First-principles data

Crystal	Space group	System	Method	Remark	Result
ZrMg2O4	C2/m	-	PBEsol	-	volume per atom 12.9 Å³ per atom
CuSO4	-	Cl_{O} center (1-fold site) in a sheet, 1 in 16	SOGGA	not the ground state	calculated largest gap near EF 2.261 eV; calculated energy gap between occupied and unoccupied states 0.000 eV
TaZrHfSe6	R3	-	MS-B86bl	-	DOS near EF (about ±0.4 eV) 0.381 states/eV per atom
NiTeO	P4/nmm	Pd_{Ni} center, 1 in 8	AM05+U	-	DOS near EF (about ±0.4 eV) 0.519 states/eV per atom
Sr2ZnSb2	Cmc21	(100) surface, 4.6 Å film	PBEsol	-	surface energy per unit area 0.68 J/m^2
Fe3AlSi2	P4/mmm	(110) surface, 3.9 Å film	HSE06	doubtful: it includes the strain energy of another functional's geometry	surface energy per unit area 1.01 J/m^2
YAu3Ga2	C2/m	(100) surface, 7.6 Å film	PBEsol	-	surface energy per unit area 1.19 J/m^2
AuSrP	Cmc21	-	PBEsol	-	shear modulus (VRH average) 22.94 GPa; Young's modulus E in the Hill approximation 59.09 GPa; Poisson's ratio (Hill) 0.288; vL (polycrystal) 3.244 km s⁻¹; isotropic aggregate VS 1.770 km s⁻¹; θD from the mean sound velocity 204.2 K
MgSb2F8	-	Vac_{Sb}^{×} center in a sheet, 33-atom cell, from the pure elements	HSE06	doubtful: it includes the strain energy of another functional's geometry	defect formation energy 6.39 eV
alpha-Pt2Si	-	-	r2SCAN+rVV10	-	DOS near EF (about ±0.4 eV) 0.250 states/eV per atom
Ni2Mg	Fd-3m	-	PBEsol	-	DOS near EF (about ±0.4 eV) 0.898 states/eV per atom
TiSi(010) slab	Cmcm	18.6 Å film	PBEsol	-	DOS near EF (about ±0.2 eV) 0.688 states/eV per atom